First-principles data

crystal & symmetry & method & result \\
\hline
C2H6Cd3I6N2O2 & Pnnm & r2SCAN+rVV10 shifted to the HSE06 gap & na(589 nm) 2.08; n (E ∥ b, λ = 589 nm) 2.09; RI at 589 nm (along c) 2.09 \\
tetragonal FrTlTe2 & I4/mcm, #140 & r2SCAN+rVV10 shifted to the HSE06 gap & refractive index at 589 nm (E ⊥ c) 3.76; RI at 589 nm (along c) 4.02 \\
monoclinic YbNi2F8 & C2, #5 & r2SCAN+U shifted to the HSE06 gap & n at 589 nm along the indicatrix axis 52° from the crystallographic c axis 1.69; refractive index at 589 nm in a direction 35° from the a axis 2.05; principal refractive index at 589 nm (40° from b) 2.27 \\
monoclinic SbO2F & Cc, #9 & r2SCAN shifted to the HSE06 gap & n at 589 nm along the indicatrix axis 8° from the crystallographic c axis 1.84; n (E ∥ b, λ = 589 nm) 1.88; refractive index (589 nm, nearly ⊥ bc plane) 1.95 \\
tetragonal K2PdBr5 & I4mm, #107 & r2SCAN+rVV10 shifted to the HSE06 gap & refractive index at 589 nm (E ⊥ c) 2.95; RI at 589 nm (along c) 2.39 \\
triclinic MgMn4Si8O22 & P1, #1 & r2SCAN+U shifted to the HSE06 gap & principal refractive index at 589 nm (30° from b) 1.64; refractive index at 589 nm in a direction 57° from the a axis 1.83; n at 589 nm along the indicatrix axis 16° from the crystallographic c axis 2.33 \\
triclinic NaPb2VF8 & P-1, #2 & r2SCAN+U shifted to the HSE06 gap & refractive index at 589 nm in a direction 20° from the a axis 1.64; principal refractive index at 589 nm (22° from b) 1.67; n at 589 nm along the indicatrix axis 13° from the crystallographic c axis 1.68 \\
UVSe3 & Pnma & r2SCAN shifted to the HSE06 gap & na(589 nm) 2.72; n (E ∥ b, λ = 589 nm) 3.44; RI at 589 nm (along c) 3.09 \\
rhombohedral Cu3VTe3S & R3m, #160 & r2SCAN shifted to the HSE06 gap & refractive index at 589 nm (E ⊥ c) 4.12; RI at 589 nm (along c) 4.26 \\
monoclinic SrBiBS4 & C2/m, #12 & r2SCAN+rVV10 shifted to the HSE06 gap & refractive index at 589 nm in a direction 38° from the a axis 2.54; n at 589 nm along the indicatrix axis 26° from the crystallographic c axis 2.81; n (E ∥ b, λ = 589 nm) 3.14 \\
orthorhombic BaSrPb2Br8 & Pmmm, #47 & r2SCAN shifted to the HSE06 gap+SOC & na(589 nm) 2.19; n (E ∥ b, λ = 589 nm) 2.18; RI at 589 nm (along c) 2.19 \\
rhombohedral Li16Nb2ON8 & R-3, #148 & r2SCAN shifted to the HSE06 gap & refractive index at 589 nm (E ⊥ c) 2.23; RI at 589 nm (along c) 2.21 \\
monoclinic Ca2CoZrO6 & P21/c, #14 & r2SCAN+U shifted to the HSE06 gap & refractive index at 589 nm in a direction 16° from the a axis 2.55; n at 589 nm along the indicatrix axis 51° from the crystallographic c axis 2.56; principal refractive index at 589 nm (4° from b) 2.58 \\
triclinic UPCl10 & P-1, #2 & r2SCAN+rVV10 shifted to the HSE06 gap & refractive index at 589 nm in a direction 33° from the a axis 1.80; principal refractive index at 589 nm (55° from b) 1.81; n at 589 nm along the indicatrix axis 35° from the crystallographic c axis 1.81 \\
trigonal Na2PdC2 & P-3m1, #164 & r2SCAN shifted to the HSE06 gap & refractive index at 589 nm (E ⊥ c) 2.86; RI at 589 nm (along c) 4.23 \\
monoclinic Ce(IO3)3 & P21/c, #14 & r2SCAN shifted to the HSE06 gap & n (E ∥ b, λ = 589 nm) 1.91; n at 589 nm along the indicatrix axis 5° from the crystallographic c axis 1.95; refractive index (589 nm, nearly ⊥ bc plane) 2.01 \\
tetragonal BaHfOS2 & P4/mmm, #123 & r2SCAN shifted to the HSE06 gap & refractive index at 589 nm (E ⊥ c) 2.75; RI at 589 nm (along c) 2.38 \\
trigonal Li2PaF6 & P-31m, #162 & r2SCAN shifted to the HSE06 gap & refractive index at 589 nm (E ⊥ c) 1.52; RI at 589 nm (along c) 1.53 \\
orthorhombic AgScSnS3 & Cmcm, #63 & r2SCAN shifted to the HSE06 gap & na(589 nm) 4.20; n (E ∥ b, λ = 589 nm) 4.49; RI at 589 nm (along c) 3.54 \\
monoclinic MgNiP2O7 & P21/c, #14 & r2SCAN+U shifted to the HSE06 gap & n(589 nm, E ⊥ ab) 1.66; na(589 nm) 1.67; n (E ∥ b, λ = 589 nm) 1.68 \\
monoclinic Ba6Sc2Ga4O15 & P2/c, #13 & r2SCAN shifted to the HSE06 gap & refractive index at 589 nm in a direction 34° from the a axis 1.92; n (E ∥ b, λ = 589 nm) 1.93; n at 589 nm along the indicatrix axis 32° from the crystallographic c axis 1.95 \\
trigonal NaMgTeI & P3m1, #156 & r2SCAN+rVV10 shifted to the HSE06 gap & refractive index at 589 nm (E ⊥ c) 2.22; RI at 589 nm (along c) 2.16 \\
triclinic C17H15NO2S & P-1, #2 & r2SCAN+rVV10 shifted to the HSE06 gap & principal refractive index at 589 nm (14° from b) 1.71; n at 589 nm along the indicatrix axis 19° from the crystallographic c axis 1.91; refractive index at 589 nm in a direction 18° from the a axis 1.93 \\
monoclinic BiTaF8 & P21/m, #11 & r2SCAN shifted to the HSE06 gap+SOC & n at 589 nm along the indicatrix axis 11° from the crystallographic c axis 1.64; refractive index at 589 nm in a direction 25° from the a axis 1.66; n (E ∥ b, λ = 589 nm) 1.69 \\
Cs3La2US6 & C2/m & r2SCAN+rVV10 shifted to the HSE06 gap & refractive index at 589 nm in a direction 4° from the a axis 1.99; n (E ∥ b, λ = 589 nm) 2.08; refractive index at 589 nm nearly normal to the ab plane 2.17 \\
NiMnTeO6 & P42nm & r2SCAN+U shifted to the HSE06 gap & refractive index at 589 nm (E ⊥ c) 2.71; RI at 589 nm (along c) 2.93 \\
trigonal RbSrCeCl6 & P-31c, #163 & r2SCAN+U shifted to the HSE06 gap & refractive index at 589 nm (E ⊥ c) 1.54; RI at 589 nm (along c) 1.52 \\
orthorhombic Li2Ba4Cd3P6 & Cmcm, #63 & r2SCAN+rVV10 shifted to the HSE06 gap & na(589 nm) 3.64; n (E ∥ b, λ = 589 nm) 3.89; RI at 589 nm (along c) 3.47 \\
triclinic CsPbPuCl6 & P1, #1 & r2SCAN+rVV10 shifted to the HSE06 gap & refractive index (589 nm, nearly ⊥ bc plane) 1.74; n at 589 nm along the indicatrix axis 20° from the crystallographic c axis 1.80; principal refractive index at 589 nm (11° from b) 1.81 \\
monoclinic Rb2Tl2CdF6 & C2/m, #12 & r2SCAN shifted to the HSE06 gap & n (E ∥ b, λ = 589 nm) 1.66; refractive index at 589 nm in a direction 53° from the a axis 1.66; n at 589 nm along the indicatrix axis 37° from the crystallographic c axis 1.68 \\
orthorhombic Ba5GeBi2 & Pnma, #62 & r2SCAN+rVV10 shifted to the HSE06 gap & na(589 nm) 3.79; n (E ∥ b, λ = 589 nm) 3.15; RI at 589 nm (along c) 3.10 \\
orthorhombic RbNiPaSe3 & Cmcm, #63 & r2SCAN+rVV10 shifted to the HSE06 gap & na(589 nm) 3.56; n (E ∥ b, λ = 589 nm) 2.88; RI at 589 nm (along c) 4.20 \\